tin niobate (space group C2/c, #15), uniaxially strained by -1.2% along [100] by r²SCAN → ε(0) 91.4
PoGa$_2$S$_4$ (space group I4/m, #87), (001) biaxial strain, ε = +1.2% by r²SCAN → ε(0) 12.9
La2InGaO6 (space group R-3) by r2SCAN+D3(BJ) → ε(0) 39.3
SrSnO3 (space group Imma), +6.75% shear strain between [001] and [100] by GGA-PBEsol → ε(0) 18.8; vs measured: unstrained SrSnO3 (Pnma): static permittivity 12 (ceramic)
Mg$_2$Zn$_2$S$_3$Se (space group Pm, #6) by r²SCAN → ε(0) 7.6
Mg4ZnSe5 (space group R-3m) by r²SCAN → ε(0) 27.7
Sc$_3$In$_3$Al$_2$N$_8$ (space group P2/m, #10), uniaxially strained by -2% along [010] by GGA-PBEsol → ε(0) 57.3
Mg$_2$HgZnTeSe$_3$ (space group Pmm2, #25) by DFT-LDA (remark: doubtful) → ε(0) 11.0